| formula | space group | theory | remark | result |
|---|---|---|---|---|
| Y2Ni2GeSi | P-6m2 | DFT (r2SCAN) | doubtful: it relaxed to a cell whose proportions differ from the given one's by over 8% | computed electronic band gap 0.0 eV |
| CsZnAs | P-6m2, hexagonal | vdW-DF3-opt2 | without LO-TO splitting | highest-frequency Γ mode without LO–TO splitting 227 cm-1 |